DFT results

When a vacant C site near the interface of SiO2 on 4H-SiC(1-100) (site coordinated to 4 Si in the 4H-SiC layer, at a distance of 3.7 Å from interface 1) is calculated with HSE06 (remark: one site in one model), the integrated spin density in charge state -1 is 1 μ_B, the d_min(Si–Si) across the vacancy, q = -1 is 2.64 angstrom and the largest atomic Hirshfeld spin population, on Si, charge state -1 is 0.18 μ_B. We ran HSE06 on V_N near the Al0.5Ga0.5N/GaN(0001) interface, with the Al0.5Ga0.5N pseudomorphic (3.5-Å depth in Al0.5Ga0.5N relative to interface 1, where Al0.5Ga0.5N meets the (0001) Ga-face of GaN, 2 bonds to Al and 2 to Ga) (remark: one site in one model) and found that its integrated spin density in charge state 0 is 1 μ_B, its shortest Al-Ga internuclear distance across the vacancy with the defect in charge state 0 is 3.02 angstrom and its largest atomic Hirshfeld spin population, on Ga, charge state 0 is 0.21 μ_B.